Computed values

- low-density a-InGaZnO<sub>4</sub> model with ρ = 5.53 g·cm⁻³, O atom (of a hydroxyl; neighbours Zn at 1.96 Å (which has 5 O), Zn at 2.11 Å (5 O), In at 2.26 Å (5 O); H at 0.974 Å; 0.97 Å from the defect) at interstitial H (charge +1; as a hydroxyl; nearest metals Zn at 2.3 Å, Zn at 2.4 Å, In at 2.5 Å, Ga at 2.7 Å and Ga at 3.4 Å): r2SCAN with a full core hole (remark: such values missed their lab check; a learned potential made the glass) defect-induced shift of the same atom's O K-edge onset 2.25 eV, O K-edge absorption centroid shift relative to the same atom without the defect 0.88 eV